crystal  symmetry  system  method  result
MnFeBr4  -  sheet  HSE06  magnetic moment 1.50 μB per atom
In2AlAs3  I-4m2  -3.6% biaxial strain in the (110) plane  r2SCAN  energy relative to the unstrained cell 21.21 meV/atom; mean in-plane stress, positive in tension -3.698 GPa
WC-type MoP  -  -  PW91  density of states within about 0.2 eV of the Fermi level 0.405 states/eV per atom; mean Fermi velocity 6.018 10⁵ m/s
PtPb2  P31m  -  r²SCAN+rVV10  density of states within about 0.4 eV of the Fermi level 0.496 states/eV per atom